DFT results

formula & space group & method & unscreened plasma frequency [eV] & vF,rms [×10⁵ m/s] & interconnect figure of merit ρλ [×10⁻¹⁶ Ω m²] & minimum plasma frequency [eV] & ħω_p (max) [eV] & ρλ along the most favorable axis [×10⁻¹⁶ Ω m²] \\
\hline
La2PtCu3Sn4 & P-4m2 & DFT (r2SCAN) & 4.19 & 5.87 & 17.4 & 3.45 & 4.52 & 15.1 \\